DFT results

## bare Ru(0001), (cyclopentadienyl)tris(dimethylamido)hafnium adsorbed on a full inhibitor layer of butyl(dimethylamino)dimethylsilane (bound by SiMe2(nBu)(NMe2) → SiC8H20N* + ½ H2; 1.9 per nm²), less one molecule per cell,, 1.57 nm² cell
r2SCAN+rVV10 results
shortest distance from the molecule's C to the surface's Ru: 2.12 Å
height of the precursor's Hf above the undisturbed layer's top heavy atom: -2.6 Å
net Bader charge of the adsorbed molecule: -0.39 e